{"formula": "Ca3SiO", "sg": "Imma", "case": "neutral Si vacancy, 30-atom cell, from the pure elements", "xc": "PBE", "remark": "doubtful: it includes the strain energy of another functional's geometry", "E_form [eV]": 3.35}
{"formula": "ordered In0.25Ga0.75P", "sg": "R3m, no. 160", "case": "neutral Ga-on-P antisite defect (Ga_P) (site 3 of 4), 32-atom cell, chemical potentials of the pure elements", "xc": "PBEsol", "E_form [eV]": 2.20}
{"formula": "CuPt-ordered GaP0.5As0.5", "sg": "R3m, no. 160", "case": "neutral As-on-P antisite defect (As_P), 28-atom cell, chemical potentials of the pure elements", "xc": "WC", "remark": "doubtful: it includes the strain energy of another functional's geometry", "E_form [eV]": 0.03}
{"formula": "HfSnS2Se2", "sg": "P2/m", "case": "neutral Se vacancy, under +0.5% of biaxial strain in the (100) plane, 24-atom cell, from the pure elements", "xc": "LDA", "remark": "doubtful: it includes the strain energy of another functional's geometry", "E_form [eV]": 1.04}
{"formula": "SnSi7C8", "sg": "Pm", "case": "neutral Si vacancy (site 4 of 7), 32-atom cell, from the pure elements", "xc": "PBEsol", "E_form [eV]": 7.41}
{"formula": "ordered Ge0.5Si2.5N4", "sg": "Pm, no. 6", "case": "neutral N vacancy (V_N) (site 5 of 8), 28-atom cell, chemical potentials of the pure elements", "xc": "PW91", "remark": "doubtful: it includes the strain energy of another functional's geometry", "E_form [eV]": 5.60}
{"formula": "TiSi2O6", "sg": "C222", "case": "neutral Ti vacancy, 36-atom cell, from the pure elements", "xc": "LDA", "E_form [eV]": 17.57}
{"formula": "ordered Cd0.5Hg0.5Te", "sg": "R3m, no. 160", "case": "neutral Hg vacancy (V_Hg) (site 1 of 2), 32-atom cell, chemical potentials of the pure elements", "xc": "PBEsol", "E_form [eV]": 1.59}
{"formula": "ordered Sn0.25Ge0.625Si0.125", "sg": "P3m1, no. 156", "case": "neutral Ge vacancy (V_Ge) (site 1 of 5), -2.4% biaxial (0001) strain, 32-atom supercell, elemental reference states", "xc": "SevenNet-0 (machine-learned potential)", "E_form [eV]": 0.26}
{"formula": "NbW3Se8", "sg": "Pmm2, no. 25", "case": "neutral Nb-on-W antisite defect (Nb_W) (site 1 of 3), 24-atom cell, chemical potentials of the pure elements", "xc": "PET-MAD-S 1.6 (machine-learned potential)", "remark": "doubtful: it includes the strain energy of another functional's geometry", "E_form [eV]": -0.87}
{"formula": "ordered Ga0.8Al0.2As", "sg": "R3m, no. 160", "case": "neutral Ga vacancy (V_Ga) (site 4 of 4), 40-atom cell, chemical potentials of the pure elements", "xc": "r2SCAN", "remark": "doubtful", "E_form [eV]": 3.68}
{"formula": "ZrTe5", "case": "neutral Te vacancy (V_Te) (next to 4 Te and 2 Zr) in a sheet, in the zirconium-rich limit, using a cell of 36 atoms", "xc": "r2SCAN", "remark": "doubtful: it includes the strain energy of another functional's geometry", "E_form [eV]": 1.02}
{"formula": "ordered TiS0.5Se1.5", "sg": "P3m1, no. 156", "case": "neutral H interstitial (H_i), 24-atom cell, chemical potentials of the pure elements", "xc": "MACE-MPA-0 (machine-learned potential)", "remark": "doubtful: it includes the strain energy of another functional's geometry", "E_form [eV]": 0.55}
{"formula": "ordered Ga0.2Al0.8P", "sg": "I-4, no. 82", "case": "neutral P vacancy (V_P) (next to 4 Al), 30-atom cell, chemical potentials of the pure elements", "xc": "PBE", "E_form [eV]": 4.28}
{"formula": "TiHf2C2N", "sg": "I4mm, no. 107", "case": "neutral C vacancy (V_C) (next to 5 Hf and 1 Ti), 30-atom cell, chemical potentials of the pure elements", "xc": "r2SCAN", "E_form [eV]": 1.72}
{"formula": "Li3Ag", "sg": "Fm-3m", "case": "neutral Ag-on-Li antisite (next to 8 Li), 32-atom cell, Li-rich", "xc": "SevenNet-l3i5 (machine-learned potential)", "E_form [eV]": 0.41}
{"formula": "GaBP2", "sg": "P3m1", "case": "neutral B vacancy, 36-atom cell, from the pure elements", "xc": "PET-OMat-S (machine-learned potential)", "E_form [eV]": 0.67}
{"formula": "W4S7Se", "sg": "P3m1", "case": "neutral W vacancy (site 1 of 4), 48-atom cell, from the pure elements", "xc": "r2SCAN+D3(BJ)", "remark": "doubtful: it includes the strain energy of another functional's geometry", "E_form [eV]": 6.57}
{"formula": "Cd3SSe2", "sg": "Cm, no. 8", "case": "neutral Cd vacancy (V_Cd) (site 4 of 6), 36-atom cell, chemical potentials of the pure elements", "xc": "optB88-vdW", "remark": "doubtful: it includes the strain energy of another functional's geometry", "E_form [eV]": 3.16}
{"formula": "IrO2", "sg": "P4_2/mnm, no. 136", "case": "neutral O vacancy (V_O), in the oxygen-rich limit, using a cell of 24 atoms", "xc": "RPBE", "remark": "doubtful: it includes the strain energy of another functional's geometry", "E_form [eV]": 3.02}
{"formula": "Al2Rh", "sg": "P4/mmm, no. 123", "case": "neutral Rh self-interstitial (Rh_i), in the aluminum-rich limit, using a cell of 24 atoms", "xc": "r2SCAN", "E_form [eV]": -0.23}
{"formula": "HfSeTe", "case": "neutral Te vacancy (V_Te) in a sheet, supercell of 36 atoms at an in-plane biaxial strain of +4.8%, chemical potentials of the pure elements", "xc": "WC", "remark": "doubtful: it includes the strain energy of another functional's geometry", "E_form [eV]": 2.44}
{"formula": "low cristobalite (SiO2)", "case": "neutral Si vacancy (V_Si), in the oxygen-rich limit, using a cell of 24 atoms", "xc": "SevenNet-l3i5 (machine-learned potential)", "E_form [eV]": 7.44}
{"formula": "ordered Ge0.1Si0.9", "sg": "I-4m2, no. 119", "case": "neutral Ge vacancy (V_Ge), in the germanium-rich limit, using a cell of 50 atoms", "xc": "PBEsol", "E_form [eV]": 3.22}